[SevenNet-l3i5+D3(BJ) (machine-learned potential)] GaIn2ScN4 (No. 8), magnesium on the scandium site (Mg_{Sc}), 1/4 substitution: substitutional energy = 2.12 eV
[MACE-MPA-0 (machine-learned potential)] YPt2B (P3212), Al substituting for Pt, 1 in 18: substitutional energy = 1.45 eV